{"compound": "HfO2(-111) (monoclinic, clean surface)", "system": "band of the Si-O stretch of O bonded to two Hf and Si (one mode per cell) at the reacting site after the step SiCl4 → SiCl3* + Cl*, 1.3 nm² surface cell", "method": "rev-vdW-DF2", "remark": "the product may have lower forms", "mean length of the bonds involved in the stretch [Å]": 1.618}
{"compound": "baddeleyite (zirconium dioxide)", "system": "interstitial N, μ_tot(q = +4) = 1 μB, μ_tot(q = +3) = 0 μB, q = +3 in a metastable atomic configuration", "method": "DD-r2SCAN", "remark": "one charge is never the lowest (negative U)", "(3+/4+) defect level above the top of the valence band [eV]": 1.17, "(3+/4+) defect level below the bottom of the conduction band [eV]": 4.84}
{"compound": "β-Si3N4(0001) with 6.0 NH2 and 6.0 NH per nm²", "system": "band of the Si-N stretch of NH2 bonded to Si (mixed with the motion of the slab's own bonds; rock of NH2 bonded to Si; 7 modes per cell) at the reacting site after the step N-MoF5* + NH3 → N-MoF4(NH2)* + HF (earlier: MoF6 binds at N-H and loses F as HF; one surface proton had also moved), 1.5 nm² cell", "method": "r2SCAN+rVV10", "remark": "such values missed their lab check in r2SCAN+rVV10; the product may have lower forms", "harmonic wavenumber of the lowest mode in the band [cm⁻¹]": 845, "harmonic wavenumber of the highest mode in the band [cm⁻¹]": 913, "harmonic wavenumber for polarization perpendicular to the surface [cm⁻¹]": 887, "harmonic IR band position for light polarized parallel to the surface [cm⁻¹]": 882}
{"compound": "reaction Ru(CH2CHCH2)2(cod)* → Ru(CH2CHCH2)(CH2CCH2)(cod)* + H* on Ru(0001) precovered with 7.5 O per nm²", "system": "1.59 nm² cell, cod: 1,5-cyclooctadiene", "method": "rev-vdW-DF2", "C-H separation at the saddle point for the dissociating bond [Å]": 1.66, "ν‡ (magnitude of the imaginary frequency, fixed slab) [cm⁻¹]": 857, "net charge on the adsorbate at the saddle point (Bader partitioning) [e]": 0.18, "zero-point vibrational energy correction to the forward reaction barrier [eV]": -0.16}
{"compound": "α-cristobalite SiO2(101) with 4.9 single silanols per nm²", "system": "C atom (in C7H15N2, which has no bond to the surface; bonded to 3 H and C; one of 2 alike) of reacted N,N'-dimethyl-2,4-pentanediimine (enamine) (turned into C7H15N2 (with H from the slab, with no bond to the surface)), coverage 0.61 per nm²", "method": "r2SCAN ΔSCF on r2SCAN+rVV10 geometries", "remark": "not checked against measurements; other products may be lower", "core-level C 1s binding-energy shift (relative to C bonded to 3 H and C in gaseous Hnacnac, a mean over 2 such atoms) [eV]": 0.69, "initial-state part of the C 1s shift (relative to C bonded to 3 H and C in gaseous Hnacnac, a mean over 2 such atoms) [eV]": 1.26, "final-state (screening) part of the C 1s shift (relative to C bonded to 3 H and C in gaseous Hnacnac, a mean over 2 such atoms) [eV]": -0.57}
{"compound": "hexagonal lanthana", "space_group": "P-3m1, trigonal", "system": "C atom occupying a La lattice site, μ_tot(q = -1) = 0 μB, μ_tot(q = -2) = 1 μB, q = -1 in a metastable atomic configuration", "method": "r2SCAN", "remark": "it has rearranged away from the named sites; one charge is never the lowest (negative U); the same atoms are lower as another defect; from an extrapolated curve; such values missed their lab check", "structural relaxation energy of the q = -2 state from the atomic positions of the q = -1 state [eV]": 1.03, "dimensionless Huang–Rhys coupling constant S for the defect relaxing in charge state -2 from its charge -1 geometry": 29}
{"compound": "gaseous SiH2(OEt)", "system": "name: ethoxodihydridosilicon", "method": "binary-encounter-Bethe (BEB) theory on G0W0 levels//ωB97X-D3(BJ)", "remark": "not checked against measurements", "σ_ion (total, electron impact, 10 eV) [Å²]": 0.236, "σ_ion (total, electron impact, 12 eV) [Å²]": 0.545, "σ_ion (total, electron impact, 15 eV) [Å²]": 1.65, "σ_ion (total, electron impact, 20 eV) [Å²]": 4.23, "σ_ion (total, electron impact, 30 eV) [Å²]": 8.00, "σ_ion (total, electron impact, 50 eV) [Å²]": 11.0}
{"compound": "interstitial-type O defect near the boundary of non-crystalline Al2O3 on non-crystalline In3GaZn2O8", "system": "site 6.2 Å deep on the a-In3GaZn2O8 side of interface 2, coordination 1 In + 2 O for q = +2, 2 In + 1 Zn for q = -2", "method": "HSE06", "remark": "one site in one model", "total spin magnetisation in charge state 0 [μ_B]": 0.00, "O–O bond length, the shortest bond of the O atom, in charge state 0 [Å]": 1.448, "IAO charge of the O atom, charge state 0 [e]": -0.47}
{"compound": "Zr substituting for one Cu atom at a depth of 2.1 Å in Cu(111)", "method": "rev-vdW-DF2", "remark": "this method missed its lab check on pure metals", "substitution energy E_sub (Zr on the Cu site, elemental solid reference states) [eV]": 0.34, "E_seg (vs. equivalent site 4.1 Å deep, negative when this site is preferred) [eV]": -0.14}
{"compound": "HfF4(100)", "system": "reaction Hf(tfac)* + F* + Htfac(g) → Hf(tfac)2* + HF(g) (tfac = trifluoroacetylacetonate) at a top Hf atom (originally bonded to 6 F), 1.52 nm² cell", "method": "rev-vdW-DF2//r2SCAN+rVV10", "remark": "not checked against measurements; a state may be metastable", "reaction energy of the ligand uptake step [eV]": 0.13}
{"compound": "interstitial O in amorphous Ga2O3", "system": "mean over sites", "method": "HSE06 + transition-state theory with r2SCAN prefactors", "remark": "a learned potential made the glass; not checked against measurements; it may sooner change its charge at most sites; a lower hop is often missed", "log₁₀(k/s⁻¹) for lowest-barrier transfer of the O–O bond to a new O pair, q = 0, 100 °C": -6.6, "log₁₀(k/s⁻¹) for lowest-barrier transfer of the O–O bond to a new O pair, q = 0, 250 °C": -0.9, "log₁₀(k/s⁻¹) for lowest-barrier transfer of the O–O bond to a new O pair, q = 0, 400 °C": 2.2}
{"compound": "a-In–Ga–Zn–O with cation ratio In:Ga:Zn = 4:1:1", "system": "In atom (bonded to 5 O; 3.27 Å from the defect) at an O vacancy holding one H (charge +1; as H on metal; the missing O was bonded to 2 In and 1 Ga; nearest metals Ga at 1.7 Å, In at 2.4 Å, In at 2.6 Å, In at 3.3 Å and In at 3.6 Å)", "method": "r2SCAN", "remark": "not checked against measurements; a learned potential made the glass; without the cell's charged background, about 0.2 eV higher per unit of positive charge; with the core hole its sign may differ", "In 1s binding energy shift without final-state effects, relative to the In average in the defect-free film [eV]": -0.12, "ΔE_B(In 1s, initial state) with respect to the same site in the defect-free cell [eV]": -0.02}